Computed values

- V4WPt5 (space group P4/mmm): DFT (r2SCAN) B_0 222 GPa
- B2 PrHg: DFT (r2SCAN) B_0 61 GPa